Calculated properties

| formula | space group | system | theory | remark | result |
|---|---|---|---|---|---|
| y-Y2Si2O7(103) surface | - | outermost layer SiO2, subsurface Y2O3 | r2SCAN | - | occupied surface-state level above the bulk VBM 1.11 eV; onset of empty surface states below the bulk CB edge 1.38 eV; directionally averaged tensile surface stress 0.6 N/m |
| Mg2HgCdS4 | I-42m | Mg vacancy | r²SCAN with HSE06 band edges | further charges may be stable | ZPL (e⁻ capture at q = -1) 1.13 eV; lattice relaxation energy for electron capture by the -1 charge state 0.70 eV; average phonon energy for electron capture in charge state -1 22 meV; lower limit on the Huang–Rhys factor for electron capture by a center of charge -1 31.1; classical electron capture barrier ΔE_b (initial charge -1) 0.07 eV |
| Lu2BaO4 | Pnma | oxygen-site vacancy (V_O), 4c position, (x, y, z) = (0.07, 0.25, 0.57) | r²SCAN with HSE06 band edges | further charges may be stable | trap level E_t − E_v (+2/+1) 2.95 eV; trap depth E_c − E_t (+2/+1) 1.74 eV; trap level E_t − E_v (+1/0) 4.05 eV; trap depth E_c − E_t (+1/0) 0.64 eV |
| CoLa2Ba2Te2O12(0001) surface | R-3 | outermost layer Ba, subsurface 3 O | r²SCAN+U | - | directionally averaged tensile surface stress 0.2 N/m |